Calculated properties

1. Ni2Y2Te in P-6m2, (0001) in-plane biaxial strain of +2%, no out-of-plane cell relaxation: PBEsol (remark: without LO-TO splitting) highest zone-center phonon 229 cm-1
2. Ti8CO in Fm-3m: HSE06 formation energy -0.76 eV/atom
3. RuWNbC in P-6m2: SCAN formation energy -0.15 eV/atom
4. AlPdNb in P63/mmc: SevenNet-0 (machine-learned potential) bulk modulus 180 GPa
5. Ge4SnSe3Te2 in R3m: PBEsol electron effective mass 0.33 m_e
6. Cu3Au-type Pt3Mn: PBEsol+DMFT largest lasting moment of a d shell in the paramagnet 3.958 μB, largest instantaneous moment of a d shell 4.065 μB
7. GaHg2AgS4 in I-42m: PET-OMat-S (machine-learned potential) formation energy -0.32 eV/atom
8. ordered In0.25Ga0.75P in Pmm2: B1WC volume 21.1 Å³/atom
9. AgTaSe3 in Cmcm: PBEsol formation energy -0.54 eV/atom
10. WC-type molybdenum monocarbide, -2% biaxial strain parallel to (0001): r2SCAN volume 10.0 Å³/atom
11. Nb2PdS4Se2 in C2/m: HSE12s calculated band gap 0.00 eV
12. Zn3Au2CuLa3Mg3 in Imm2: PET-OMat-S (machine-learned potential) volume 22.3 Å³/atom
13. Co2IrNb in P4/mmm: N12 resistivity times mean free path, ρλ (mean over directions) 9.544 10⁻¹⁶ Ω m², resistivity times mean free path, ρλ (in the basal plane) 10.13 10⁻¹⁶ Ω m², resistivity times mean free path, ρλ (along c) 8.551 10⁻¹⁶ Ω m², Poisson's ratio (Hill average) 0.278, longitudinal speed of sound in a polycrystal 5.956 km/s, transverse speed of sound in a polycrystal 3.302 km/s
14. TiRu3 in Pm-3m, on the lattice of TiCo3: HSE06 density of states within about 0.2 eV of the Fermi level 0.567 states/eV per atom, mean Fermi velocity 8.515 10⁵ m/s
15. AlGa2B2P5 in R3m, with the lattice vectors of Ga2AlB2As5: PBEsol lowest optical phonon at the zone centre (negative if imaginary) 65.52 cm⁻¹
16. BaAuSi in P63/mmc: r2SCAN density 7.370 g/cm³, mean distance to the nearest neighbour 2.850 Å, lattice constant a 4.337 Å, lattice constant c 10.03 Å, mean distance from the Au site to its 3 nearest neighbours 2.504 Å